{"formula": "barium tetragermanate-type BaSi4O9", "sg": "P321", "case": "electrons", "xc": "HSE06 + SOC", "Seebeck coefficient at 300 K (doping 1e+18 per cm³) [μV/K]": -439, "Seebeck coefficient at 300 K (doping 1e+19 per cm³) [μV/K]": -246, "Seebeck coefficient at 300 K (doping 1e+20 per cm³) [μV/K]": -91, "Seebeck coefficient at 300 K (doping 1e+21 per cm³) [μV/K]": -35}